Relaxed structures from a DFT study of F on O's site next to Si on Hf's site in HfZrO4 (Pc); polar orthorhombic phase, Hf and Zr in alternate (001) planes, at a 3-fold site of O

They can include metastable forms, forms that only their symmetry keeps from distorting, and reference structures, such as a clean host or a free molecule. Many lattices were held, and may come from another functional. Learned potentials proposed many of the starting structures, and made any amorphous part.

A supercell with the defect (1 F, 15 Hf, 63 O, 1 Si and 16 Zr atoms, charge +1), relaxed in r2SCAN:
96
Lattice="10.5309 0 -0.0159 -0.0154 5.0511 10.1562 5.2654 -10.1022 -0.008" pbc="T T T"
Hf 10.743 -9.015 0.024
Hf 2.796 -1.174 0.011
Si 7.261 -6.888 0.773
O 6.711 -5.388 1.139
O 11.956 -5.238 1.25
O 4.041 -4.848 1.277
O 6.686 -0.208 1.257
O 1.428 -0.126 1.272
O 4.089 0.15 1.314
O 9.336 0.229 1.252
O 9.381 -4.76 1.368
O 6.086 -7.762 1.647
O 8.535 -7.263 1.716
O 11.196 -7.915 1.766
O 13.873 -7.233 1.805
O 5.974 -2.988 1.817
O 11.254 -2.84 1.797
O 3.336 -2.17 1.815
O 8.565 -2.122 1.837
Zr 10.371 -6.184 2.515
Zr 7.803 -3.884 2.502
Zr 12.966 -3.853 2.527
Zr 10.362 -1.191 2.518
Zr 7.713 1.188 2.538
Zr 4.976 -6.158 2.618
Zr 5.144 -1.274 2.564
Zr 2.551 1.034 2.652
O 6.482 -5.245 3.773
O 11.714 -5.229 3.812
O 3.815 -4.867 3.848
O 1.231 -0.199 3.818
O 6.485 -0.186 3.802
O 9.12 0.203 3.784
O 9.094 -4.889 3.856
O 3.873 0.105 3.86
O 7.143 -7.919 4.302
O 12.422 -7.896 4.325
O 9.745 -7.307 4.271
O 15.043 -7.246 4.343
O 9.808 -2.187 4.336
O 7.181 -2.867 4.351
O 12.432 -2.869 4.369
O 4.546 -2.228 4.386
Hf 8.062 -1.167 5.044
Hf 8.058 -6.25 5.069
Hf 13.302 -6.241 5.125
Hf 5.466 -3.893 5.101
Hf 10.686 -3.858 5.091
Hf 2.805 -1.224 5.133
Hf 5.452 1.178 5.09
Hf 10.688 1.171 5.057
O 6.703 -5.237 6.329
O 11.934 -5.216 6.335
O 14.592 -4.876 6.334
O 6.691 -0.199 6.308
O 11.929 -0.179 6.322
O 9.299 0.185 6.271
O 9.305 -4.858 6.359
O 4.047 0.2 6.354
O 5.966 2.218 6.831
O 5.972 -2.896 6.924
O 11.211 -2.859 6.892
O 3.311 -2.167 6.91
O 8.6 -2.159 6.876
O 0.683 2.174 6.858
O 3.32 2.875 6.872
O 8.578 2.88 6.922
Zr 15.628 -6.256 7.605
Zr 10.367 -6.247 7.598
Zr 12.972 -3.851 7.608
Zr 7.771 -3.846 7.59
Zr 5.117 -1.158 7.616
Zr 10.348 -1.088 7.571
Zr 2.465 1.183 7.63
Zr 7.749 1.114 7.689
O 6.325 -0.015 8.771
O 9.272 0.306 8.799
O 11.748 -5.267 8.888
O 6.496 -5.161 8.882
O 14.37 -4.856 8.87
O 9.104 -4.815 8.937
O 11.773 -0.239 8.892
O 3.794 0.184 8.918
F 9.886 -2.261 9.358
O 4.531 -2.196 9.439
O 1.875 2.219 9.415
O 4.511 2.872 9.425
O 12.429 -2.9 9.462
O 7.167 2.202 9.476
O 9.831 2.922 9.488
O 7.175 -2.68 9.552
Hf 5.348 -3.933 10.089
Hf 13.313 -1.185 10.134
Hf 10.655 1.13 10.128
Hf 5.397 1.186 10.111
Hf 8.07 3.864 10.139

A supercell with the defect (1 F, 15 Hf, 63 O, 1 Si and 16 Zr atoms, charge +1), relaxed in HSE06:
96
Lattice="10.5309 0 -0.0159 -0.0154 5.0511 10.1562 5.2654 -10.1022 -0.008" pbc="T T T"
Hf 10.746 -9.015 0.037
Hf 13.326 -6.238 -0.015
Hf 2.793 -1.179 0.02
Hf 8.084 -1.192 -0.008
Si 7.256 -6.89 0.782
O 6.72 -5.387 1.149
O 11.963 -5.227 1.255
O 4.049 -4.856 1.282
O 6.697 -0.194 1.263
O 1.44 -0.118 1.275
O 4.099 0.139 1.323
O 9.346 0.214 1.257
O 9.392 -4.762 1.385
O 6.081 -7.756 1.649
O 8.532 -7.276 1.714
O 11.204 -7.902 1.757
O 13.88 -7.244 1.795
O 5.989 -2.972 1.804
O 11.268 -2.823 1.783
O 3.35 -2.185 1.801
O 8.577 -2.139 1.824
Zr 10.37 -6.185 2.526
Zr 7.801 -3.886 2.513
Zr 12.965 -3.848 2.532
Zr 10.358 -1.196 2.526
Zr 7.712 1.193 2.549
Zr 4.969 -6.157 2.626
Zr 5.142 -1.276 2.574
Zr 2.547 1.033 2.659
O 6.462 -5.23 3.776
O 11.696 -5.214 3.812
O 3.797 -4.883 3.846
O 1.215 -0.185 3.817
O 6.471 -0.175 3.804
O 9.103 0.189 3.784
O 9.076 -4.903 3.861
O 3.856 0.092 3.861
O 7.138 -7.911 4.291
O 12.414 -7.886 4.314
O 9.74 -7.316 4.261
O 15.034 -7.256 4.33
O 7.174 -2.856 4.336
O 9.799 -2.199 4.323
O 12.425 -2.857 4.351
O 4.539 -2.24 4.371
Hf 8.056 -6.257 5.078
Hf 13.302 -6.246 5.135
Hf 5.469 -3.885 5.114
Hf 10.687 -3.851 5.101
Hf 2.804 -1.23 5.141
Hf 8.061 -1.17 5.053
Hf 5.451 1.185 5.1
Hf 10.689 1.178 5.062
O 6.719 -5.219 6.334
O 11.947 -5.203 6.341
O 14.606 -4.888 6.338
O 6.704 -0.184 6.314
O 11.94 -0.167 6.328
O 9.313 0.174 6.271
O 9.317 -4.862 6.37
O 4.057 0.191 6.359
O 0.696 2.191 6.845
O 5.975 2.236 6.819
O 5.989 -2.876 6.915
O 11.231 -2.839 6.874
O 3.328 -2.183 6.896
O 8.615 -2.17 6.868
O 3.332 2.864 6.862
O 8.589 2.868 6.912
Zr 15.623 -6.26 7.614
Zr 10.364 -6.246 7.605
Zr 7.772 -3.842 7.598
Zr 12.97 -3.845 7.618
Zr 5.113 -1.154 7.625
Zr 10.351 -1.083 7.572
Zr 2.463 1.189 7.638
Zr 7.748 1.12 7.697
O 6.31 0.004 8.767
O 9.271 0.305 8.792
O 11.735 -5.256 8.89
O 6.479 -5.146 8.88
O 14.359 -4.864 8.874
O 9.089 -4.827 8.942
O 11.764 -0.227 8.894
O 3.782 0.176 8.919
F 9.888 -2.279 9.332
O 12.424 -2.892 9.449
O 4.524 -2.202 9.425
O 1.866 2.231 9.398
O 4.502 2.863 9.41
O 7.158 2.213 9.458
O 9.821 2.915 9.473
O 7.165 -2.672 9.558
Hf 5.341 -3.93 10.095
Hf 10.649 1.133 10.135
Hf 5.394 1.194 10.116

A supercell with the defect (1 F, 15 Hf, 63 O, 1 Si and 16 Zr atoms, charge +1), relaxed in PBEsol:
96
Lattice="10.5309 0 -0.0159 -0.0154 5.0511 10.1562 5.2654 -10.1022 -0.008" pbc="T T T"
Hf 10.744 -9.015 0.022
Hf 2.795 -1.174 0.008
Si 7.257 -6.889 0.774
O 6.702 -5.379 1.153
O 11.953 -5.238 1.255
O 4.034 -4.843 1.282
O 6.683 -0.208 1.263
O 1.423 -0.129 1.277
O 4.087 0.15 1.319
O 9.332 0.227 1.257
O 9.379 -4.76 1.375
O 6.078 -7.767 1.653
O 8.539 -7.268 1.726
O 11.2 -7.91 1.763
O 13.875 -7.234 1.804
O 5.976 -2.982 1.815
O 11.256 -2.838 1.794
O 3.338 -2.171 1.812
O 8.568 -2.126 1.833
Zr 10.369 -6.181 2.518
Zr 7.799 -3.884 2.505
Zr 12.962 -3.853 2.524
Zr 10.358 -1.189 2.516
Zr 7.707 1.187 2.535
Zr 4.969 -6.154 2.615
Zr 5.139 -1.272 2.561
Zr 2.546 1.028 2.651
O 6.48 -5.246 3.779
O 11.714 -5.228 3.814
O 1.229 -0.202 3.821
O 6.483 -0.186 3.805
O 9.117 0.204 3.784
O 3.812 -4.865 3.851
O 9.093 -4.887 3.86
O 3.873 0.107 3.863
O 7.146 -7.924 4.298
O 12.423 -7.899 4.32
O 9.75 -7.3 4.271
O 15.043 -7.242 4.338
O 7.183 -2.871 4.345
O 9.808 -2.183 4.33
O 12.434 -2.872 4.362
O 4.547 -2.226 4.38
Hf 8.064 -1.167 5.042
Hf 8.057 -6.251 5.067
Hf 13.303 -6.242 5.124
Hf 5.467 -3.893 5.1
Hf 10.686 -3.856 5.09
Hf 2.807 -1.226 5.132
Hf 5.453 1.179 5.089
Hf 10.689 1.172 5.054
O 6.702 -5.235 6.337
O 11.932 -5.216 6.341
O 14.59 -4.876 6.34
O 6.691 -0.197 6.316
O 11.928 -0.177 6.328
O 9.297 0.186 6.274
O 9.304 -4.857 6.365
O 4.047 0.2 6.36
O 5.971 2.22 6.83
O 5.977 -2.891 6.92
O 11.219 -2.853 6.886
O 3.317 -2.171 6.909
O 8.606 -2.163 6.872
O 0.688 2.178 6.854
O 3.324 2.872 6.87
O 8.581 2.877 6.92
Zr 15.625 -6.254 7.603
Zr 10.364 -6.244 7.595
Zr 12.967 -3.853 7.605
Zr 7.768 -3.849 7.587
Zr 5.115 -1.156 7.615
Zr 10.346 -1.084 7.567
Zr 2.463 1.182 7.627
Zr 7.746 1.114 7.686
O 6.327 -0.019 8.776
O 9.273 0.309 8.796
O 11.747 -5.268 8.889
O 6.496 -5.164 8.883
O 14.368 -4.856 8.871
O 9.101 -4.816 8.938
O 11.773 -0.239 8.894
O 3.794 0.185 8.919
F 9.887 -2.263 9.344
O 4.534 -2.192 9.436
O 1.876 2.215 9.41
O 4.51 2.876 9.418
O 12.431 -2.904 9.456
O 7.172 -2.695 9.548
O 7.165 2.2 9.468
O 9.832 2.925 9.482
Hf 5.345 -3.935 10.087
Hf 13.314 -1.186 10.132
Hf 10.656 1.13 10.126
Hf 5.396 1.19 10.109
Hf 8.071 3.864 10.137

A supercell with the defect (1 F, 15 Hf, 63 O, 1 Si and 16 Zr atoms, charge +1), relaxed in RPBE:
96
Lattice="10.5309 0 -0.0159 -0.0154 5.0511 10.1562 5.2654 -10.1022 -0.008" pbc="T T T"
Hf 10.74 -9.011 0.01
Hf 2.795 -1.175 -0.003
Si 7.264 -6.893 0.773
O 6.7 -5.387 1.141
O 11.945 -5.251 1.246
O 9.321 0.241 1.247
O 4.028 -4.834 1.273
O 9.357 -4.773 1.346
O 6.669 -0.223 1.254
O 1.409 -0.144 1.268
O 4.074 0.16 1.306
O 6.084 -7.777 1.661
O 8.539 -7.262 1.736
O 11.192 -7.926 1.783
O 13.869 -7.224 1.822
O 5.961 -2.999 1.837
O 11.237 -2.861 1.823
O 3.319 -2.156 1.837
O 8.554 -2.113 1.855
Zr 10.372 -6.182 2.504
Zr 7.803 -3.889 2.491
Zr 12.966 -3.857 2.518
Zr 10.359 -1.188 2.506
Zr 7.71 1.182 2.525
Zr 4.977 -6.15 2.604
Zr 5.14 -1.271 2.551
Zr 2.546 1.022 2.638
O 6.5 -5.263 3.764
O 11.732 -5.248 3.804
O 9.111 -4.872 3.842
O 3.832 -4.847 3.84
O 1.242 -0.22 3.811
O 6.497 -0.202 3.793
O 9.134 0.22 3.773
O 3.888 0.123 3.851
O 7.162 -7.941 4.311
O 12.443 -7.919 4.337
O 9.768 -7.281 4.289
O 15.065 -7.223 4.353
O 7.203 -2.894 4.368
O 12.454 -2.894 4.387
O 4.567 -2.205 4.4
O 9.829 -2.163 4.351
Hf 8.064 -1.168 5.033
Hf 10.689 1.168 5.048
Hf 8.059 -6.248 5.058
Hf 13.304 -6.24 5.113
Hf 5.467 -3.896 5.09
Hf 10.686 -3.86 5.081
Hf 2.809 -1.222 5.125
Hf 5.454 1.177 5.083
O 6.684 -5.253 6.328
O 11.917 -5.23 6.331
O 14.574 -4.862 6.33
O 6.677 -0.214 6.307
O 11.914 -0.192 6.318
O 9.281 0.2 6.271
O 9.289 -4.85 6.35
O 4.034 0.213 6.352
O 5.958 -2.908 6.941
O 11.194 -2.872 6.916
O 3.299 -2.153 6.932
O 8.588 -2.148 6.89
O 0.672 2.162 6.877
O 5.956 2.203 6.853
O 3.306 2.885 6.891
O 8.566 2.889 6.939
Zr 15.622 -6.254 7.593
Zr 10.361 -6.244 7.587
Zr 12.967 -3.855 7.593
Zr 7.766 -3.848 7.576
Zr 5.119 -1.153 7.608
Zr 10.338 -1.086 7.564
Zr 2.459 1.176 7.62
Zr 7.747 1.106 7.68
O 6.35 -0.046 8.78
O 9.264 0.303 8.798
O 11.755 -5.281 8.878
O 6.509 -5.178 8.873
O 9.11 -4.799 8.923
O 14.375 -4.846 8.857
O 11.777 -0.253 8.882
O 3.807 0.198 8.909
F 9.881 -2.221 9.398
O 1.892 2.194 9.432
O 4.529 2.892 9.439
O 12.443 -2.917 9.472
O 7.194 -2.695 9.55
O 4.549 -2.177 9.452
O 7.185 2.18 9.49
O 9.851 2.938 9.501
Hf 5.351 -3.935 10.076
Hf 13.317 -1.186 10.124
Hf 10.651 1.126 10.12
Hf 5.403 1.183 10.101
Hf 8.068 3.866 10.129
